compound & system & theory & remark & substitution energy E$_{sub}$ with SbH$_{3}$ gas minus 3/2 H$_{2}$ as the Sb reservoir and solid Ti as the Ti reservoir [eV] \\
\hline
Sb in place of one Ti atom 4.6 Å below the Si/Ti-terminated C54-TiSi2(131) surface & axes a < b < c & r2SCAN+rVV10 on rescaled rev-vdW-DF2 geometries & the same calculation in rev-vdW-DF2 missed its lab check on pure metals & 3.57 \\